Task: estimate the LDA result for Ni₃Sn₂Sb₂ in Cm, #8 (+1% biaxial strain in the (001) plane).
Answer: lattice parameter a 12.16 Å, b lattice parameter 4.031 Å, c-axis length 5.160 Å, crystal density 8.885 g cm⁻³, nearest-neighbor distance averaged over all atoms 2.554 Å and minimum distance from Sn to its nearest neighbors 2.511 Å

Q: What does PBE give for ordered CdSe₀.₅Te₀.₅ in R3m, #160?
A: The lattice parameter a is 4.535 Å, the c-axis length is 22.21 Å, the crystal density is 5.432 g cm⁻³ and the nearest-neighbor distance averaged over all atoms is 2.732 Å.